DFT results

PBEsol on r2SCAN+rVV10 geometries run on a free-standing (111) film of 5 cation layers cut from polar orthorhombic (Pca21) Hf0.5Zr0.5O2, polar axis c, Hf and Zr in alternate planes, with 2 × (F⁻ added on the positive face and O replaced by F on the negative face) per 45 Å² cell (remark: not checked against measurements; includes the effect of the field from its faces' net charge; it may have no barrier to the lower form; only metastable) finished: surface excess energy per unit area, averaged over the top and bottom surfaces and referenced to the crystal and free HF and H₂O at 0 K = 0.489 J/m2, energy measured from bulk monoclinic (P21/c) and reservoirs of free HF and H₂O at 0 K = 193.7 meV per cation, total-energy change from the pristine slab per charge pair introduced at the surfaces, with HF as reactant and H₂O as product (negative = exothermic) = -2.441 eV
r2SCAN with HSE06 band edges run on Pb2ZrTiO6 [R3m], Sb on Ti's site, with the pure elements as reservoirs (remark: not checked against measurements) finished: E_form (E_F at midgap) = 5.15 eV, most stable charge state with the Fermi level at midgap = 1 e
r2SCAN+rVV10//rev-vdW-DF2 run on the reaction SiHCH3* → CH3* + SiH* on Ni(111) (remark: not checked against measurements) finished: reaction energy for separately adsorbed reactants and products = 0.45 eV
HISS run on oxygen vacancy near the a-SiO₂/a-InGaZnO₄ interface, 5.9 Å into the amorphous SiO2 from interface 2, total charge 0, reaction: Si-Si + H2 → Si-H + H-Si (remark: one path at one site in one model; may include a change elsewhere in the stack; not checked against measurements) finished: forward reaction barrier = 2.67 eV, backward barrier = 2.27 eV, reaction energy = 0.40 eV
transition-state theory on optB88-vdW//r2SCAN+rVV10 run on bare (001) face of TiSi₂ in the C54 structure (Strukturbericht notation), tetrakis(dimethylamido)hafnium adsorbed on a full inhibitor layer of 3-hexyne (bound by hexyne → C6H9* + H*; 2.6 per nm²), less one molecule per cell,, lateral cell area 1.57 nm², under 10 Pa of gas (remark: not checked against measurements; the slab has a lower form; with estimated vibrations) finished: log10(θ) at adsorption-desorption equilibrium for the intact molecule, 250 °C, reactions ignored = -2.5
CCSD(T)//ωB97X-D3(BJ) run on gas-phase dissociative ionization e⁻ + PMe2(NCO) → PMe(NCO) + CH3⁺ + 2 e⁻ (remark: not checked against measurements) finished: thermodynamic energy threshold E_thr at 0 K = 12.85 eV
rev-vdW-DF2 run on the reaction SiCl3CH3* → SiCl2CH3* + Cl* on Si-terminated TaSi2(10-12) (remark: not checked against measurements) finished: reaction energy for separately adsorbed reactants and products = -0.80 eV
PBE0-D3(BJ) run on gaseous TaCl4I finished: magnitude of the dipole moment = 0.46 D, E(HOMO) = -8.07 eV, computed H-L gap = 4.35 eV, ZPE = 15.4 kJ mol⁻¹, standard molar entropy at 298 K = 425 J/(mol K), strongest IR band position (harmonic) = 369 cm-1
harmonic transition-state theory on optB88-vdW//rev-vdW-DF2 run on H-transfer step from adsorbed Mo(CH₂CHCH₂) to the Mo(110) surface, Mo(CH₂CHCH₂)* → Mo(CH₂CHCH)* + H* (remark: the same calculation in rev-vdW-DF2 missed its lab check on barriers) finished: lg(k_fwd/s⁻¹) at 200 °C = 5.1, lg(k_fwd/s⁻¹) at 300 °C = 6.6, lg(k_fwd/s⁻¹) at 400 °C = 7.6, log10 of the reverse rate constant in s⁻¹ at 300 °C, per site at unit coverages = 3.6
r²SCAN run on amorphous mixed oxide of indium, gallium and zinc in the atomic proportions 2:1:1, In atom (bonded to 5 O at 2.09 to 2.23 Å), melt-quench model no. 7, without defects (remark: such values missed their lab check, which had only other elements; a learned potential made the glass) finished: C_Q(¹¹⁵In) = 179 MHz, electric-field-gradient (EFG) asymmetry η = 0.63
transition-state theory on rev-vdW-DF2//r2SCAN+rVV10 run on H-terminated Si(001)-(2×1) under +1.5% in-plane strain, reaction H* + H* → H2(g) (recombinative desorption) at neighbouring atoms of two dimers in one row (Si-H and Si-H), cell cross-section 2.44 nm² parallel to the surface (remark: r2SCAN+rVV10 missed its lab check on barriers) finished: log10(k/s⁻¹) at 400 °C = -1.3, log10(k/s⁻¹) at 600 °C = 2.2, log10(k/s⁻¹) at 800 °C = 4.4, log10(k/s⁻¹) at 1000 °C = 6.0
rev-vdW-DF2 run on decomposition of adsorbed MoO₂I to adsorbed MoO₂ and adsorbed I on the silicon-terminated (101̄1) face of hexagonal MoSi₂ (remark: this method missed its lab check; the barrier may be too low, as DFT didn't follow the whole path) finished: activation energy (E_a) relative to the adsorbed reactant state = 0.75 eV
ωB97M-V//ωB97X-D3(BJ) run on gas-phase dissociation SnMe2(CF3) → SnMe2 + CF3 (remark: not checked against measurements) finished: bond dissociation energy (BDE) at 0 K = 1.78 eV
optB86b-vdW on r2SCAN geometries run on nickel monoaluminide [Pm3̄m], Ge solute, rich limits from the elemental reference phases or the onset of spontaneous vacancy formation, neglecting secondary compound phases (remark: the same calculation in r2SCAN missed its lab check; this route is in doubt) finished: Q (V_Ni mechanism, equilibrium, Ni-rich, from the most stable site) = 6.12 eV, equilibrium E_a for Al-vacancy-assisted diffusion from the ground-state site, Ni-rich = 2.42 eV, equilibrium E_a for Ni-vacancy-assisted diffusion from the ground-state site, Al-rich = 2.93 eV, Q (V_Al mechanism, equilibrium, Al-rich, from the most stable site) = 3.48 eV
r²SCAN run on amorphous Ga-Zn oxide (Ga:Zn = 1:2), Ga atom (neighbours O at 1.82, 1.87 and 1.90 Å; nearest metal Zn at 2.74 Å; 2.55 Å from the defect) with the most spin in its sphere at interstitial H (charge 0; as a hydroxyl; nearest metals Ga at 2.4 Å, Zn at 2.5 Å, Ga at 2.6 Å, Zn at 2.7 Å and Zn at 2.8 Å) (remark: not checked against measurements; a learned potential made the glass; this method's Ga and In couplings were 30 to 70% too small in two measured radicals; the isotropic part lacks core polarization; this form is never the stable one in HSE06) finished: ⁶⁹Ga Fermi-contact hyperfine constant = 1716 MHz, smallest-magnitude principal value of the ⁶⁹Ga hyperfine tensor = 1653 MHz, intermediate-magnitude principal component of the gallium-69 hyperfine interaction = 1655 MHz, ⁶⁹Ga hyperfine principal value (largest in magnitude) = 1841 MHz
HSE06 run on wurtzite gallium(III) nitride [P6₃mc], Co-on-Ga substitution (Co_{Ga}), charge -1, spin 3/2, about C3v symmetry, nucleus: Co with 4 N at 2.02 to 2.03 Å, part of the defect and with the most spin finished: local spin population from Voronoi analysis = 2.666 electrons, local s-channel spin population (PAW-sphere projection) = 0.012 electrons, net p-electron spin within the atom's projector augmented-wave sphere = 0.068 electrons, d-projected spin magnetization within the atom's PAW sphere = 2.523 electrons
ωB97X-D3(BJ) run on gaseous Hf(NH2)CpCl2 finished: permanent electric dipole moment (μ) = 4.13 D
CCSD(T)//PBE0-D3(BJ) run on gas-phase reaction [CuI]2 → 2 CuI (remark: not checked against measurements) finished: ΔH_diss at 298 K = 244.3 kJ mol⁻¹
rev-vdW-DF2//r2SCAN+rVV10 run on (2×1)-reconstructed Si₀.₅Ge₀.₅(100) surface with each dimer atom terminated by one hydrogen atom, etch step (*Si)2SiF2 + HF(g) + H2O(g) → (*Si)SiF3 + *SiH + H2O(g) (HF breaking the Si-Si back bond, with H2O as the proton's relay; once the site has reacted with 1 HF), Si site with initial bond lengths Si–F 1.60 and 1.61 Å, Si–Si 2.34 and 2.35 Å, cleavage of the 2.35 Å bond, 1.22 nm² surface cell (remark: r2SCAN+rVV10 missed its lab check on barriers; one random arrangement of the alloy) finished: energy barrier from the adsorbed reactants to the transition state = 1.23 eV, barrier height relative to the separated reactants = 0.42 eV, reverse barrier from the adsorbed products = 1.65 eV
B3LYP-D4/C-PCM run on the aqueous oxidation of the Si-Ge bond of Si(OSiH3)3-GeH3 (a cluster model of SiGe under its native oxide) by HO2⁻, 3 further explicit waters, etchant at 1 mol/L, multistep oxidation (remark: this method missed its lab check; ωB97M-V's barriers for Ge and SiGe are far above those from measured etch rates) finished: Gibbs free energy rise ΔG (25 °C, between the two barrier-defining points of ωB97M-V) = 18.9 kJ mol⁻¹
PBEsol run on scandium trialuminide [Pm3̄m], ordered fcc (L1_2), tensile axis ∥ [110], σ_ij = 0 except for the axial component finished: true stress at 1% elongation = 1.77 GPa, true stress at 2.5% elongation = 4.10 GPa, true stress at 5% elongation = 6.91 GPa, true stress at 7.5% elongation = 8.48 GPa, true stress at 10% elongation = 8.94 GPa, true stress at 12.5% elongation = 9.56 GPa
ωB97M-V//ωB97X-D3(BJ) run on gaseous MoCpH, name: (cyclopentadienyl)hydridomolybdenum finished: Mo 4d component of the MO hosting the attached electron after geometry relaxation of the anion = 42 %, Mo 5s component of the MO hosting the attached electron after geometry relaxation of the anion = 37 %, C 2p component of the MO hosting the attached electron after geometry relaxation of the anion = 12 %, contribution from outside the free atoms' occupied shells to the extra electron's orbital in the optimised anion = 7 %, rms radius of the added electron's orbital at the anion equilibrium geometry = 2.1 Å
DD-PBE0 run on O_i defect in amorphous Ga-Zn oxide, cation ratio Ga:Zn = 1:5, at a site where it rests at charge 0 as a peroxide ion, with O bonded to Zn at 2.01 Å, Zn at 2.05 Å, Zn at 2.08 Å, and O bonded to Zn at 2.00 Å, Zn at 2.14 Å, Fermi level at the conduction band minimum, against ½O2 (remark: a learned potential made the glass; not checked against measurements, and a related check on crystals missed; one site in one model) finished: defect formation energy, q = 0 = 0.66 eV
PBEsol + Boltzmann transport with a constant mean free path run on ZnCdPt₂ [P4/mmm], geometry optimized at the r²SCAN level (remark: the same calculation in r2SCAN missed its lab check) finished: effective carrier density derived from the magnitude of the averaged Hall coefficient at 295 K = 4.25 ×10²² cm⁻³, Hall mobility per nm of mean free path at 295 K = 1.26 cm2/V·s
scalar-relativistic r2SCAN run on an isolated pair of neutral Sr and Cd atoms, lowest electronic state found, spin-unrestricted finished: net number of unpaired electrons at 0.8 Å = 2, net number of unpaired electrons at 0.9 Å = 2, net number of unpaired electrons at 1 Å = 2, net number of unpaired electrons at 1.1 Å = 2, net number of unpaired electrons at 1.2 Å = 2, net number of unpaired electrons at 1.3 Å = 2
rev-vdW-DF2 run on Si(CH3)2(N(C(CH3)(NCH(CH3)2))(CH(CH3)2)) adsorbed on Cu(111) finished: net charge of the adsorbed species by Bader analysis = 0.01 e, Δφ on adsorption at 1.41 nm² per adsorbate = -1.20 eV, largest harmonic frequency of the adsorbed species = 3094 cm-1
r²SCAN run on amorphous In-Zn mixed oxide with a molar In-to-Zn ratio of 1:5, O atom (bonded to 1 In and 3 Zn; 2.75 Å from the defect) at an O vacancy holding two H (charge 0; as two H on metals; the missing O was bonded to 1 In and 3 Zn; nearest metals Zn at 2.0 Å, Zn at 2.1 Å, In at 2.4 Å, Zn at 2.6 Å and Zn at 2.6 Å) (remark: not checked against measurements; a learned potential made the glass; with the core hole its sign may differ) finished: initial-state ΔBE(O 1s) vs. the O mean in the defect-free film = 0.17 eV, initial-state O 1s core-level binding energy shift relative to the same atom in the defect-free structure = 0.28 eV
rev-vdW-DF2 run on SiH₃OC(CH₃)(CHC(CH₃)(O)) adsorbed on the Rh(111) surface (remark: a lower, chelated state may have been missed; some starts fell apart, so it may be short-lived) finished: zero-point energy change on adsorption (ΔZPE) = -0.07 eV, net charge of the adsorbed species by Bader analysis = -0.46 e, Δφ on adsorption at 1.01 nm² per adsorbate = -1.05 eV, largest harmonic frequency of the adsorbed species = 3038 cm-1
r²SCAN run on amorphous In-Ga mixed oxide with a molar In-to-Ga ratio of 3:1, O atom (bonded to 1 In and 2 Ga; 3.04 Å from the defect) at an O vacancy holding two H (charge +2; as one H on metal and a hydroxyl; the missing O was bonded to 1 In and 2 Ga; nearest metals Ga at 1.7 Å, Ga at 2.2 Å, In at 2.4 Å, In at 3.2 Å and Ga at 3.4 Å) (remark: not checked against measurements; a learned potential made the glass; includes a lasting rearrangement of the glass; without the cell's charged background, about 0.2 eV higher per unit of positive charge; with the core hole its sign may differ) finished: initial-state ΔBE(O 1s) vs. the O mean in the defect-free film = 0.33 eV, initial-state O 1s core-level binding energy shift relative to the same atom in the defect-free structure = 0.46 eV
scalar-relativistic r2SCAN run on isolated neutral B–Ar atom pair, most stable electronic state found finished: HOMO level at 1.3 Å separation = -3.56 eV, HOMO level at 1.4 Å separation = -3.57 eV, HOMO level at 1.5 Å separation = -3.59 eV, HOMO level at 1.6 Å separation = -3.62 eV, HOMO level at 1.8 Å separation = -3.72 eV, HOMO level at 2 Å separation = -3.87 eV
r2SCAN ΔSCF on r2SCAN+rVV10 geometries run on gaseous (tert-butylimido)tris(diethylamido)niobium (Nb(NtBu)(NEt2)3), C atom (bonded to 3 H and C; the higher in binding energy of 2 such; one of 6 alike), gas phase, single molecule (remark: its lab check passed, but lacked some of these elements) finished: C 1s CEBE (vs. vacuum, calibrated to one measured line) = 289.95 eV, C 1s CLS relative to C coordinated to 4 H in an isolated CH₄ molecule = -0.90 eV, C 1s CLS in the initial-state approximation, relative to C bonded to 4 H in an isolated CH₄ molecule = 0.11 eV, final-state relaxation contribution to the C 1s chemical shift from carbon bonded to 4 hydrogen atoms in the free CH₄ molecule = -1.01 eV
ωB97M-V//ωB97X-D3(BJ) run on gaseous GeF2(NH2), name: amidodifluorogermanium finished: change in cation energy upon geometry optimization from the neutral structure = -1.20 eV, energy change on structural relaxation of the anion after vertical electron attachment = -0.82 eV